Simulation summary

KAuS₂ in P4/mbm, No. 127; optB88-vdW; hole mass (harmonic mean over directions): 2.183 m_e
Zr₃MnO in Pm3̄m, No. 221, -1% [110] uniaxial strain; r²SCAN; lowest optical phonon at the zone centre (negative if imaginary): 142.4 cm⁻¹
CaMgHgF₆ in Imm2, No. 44; TM; volume: 12.6 Å³ per atom
TiNb2TaC3 in R3m; rev-vdW-DF2 (remark: doubtful: it includes the strain energy of another functional's geometry); formation energy: -0.70 eV per atom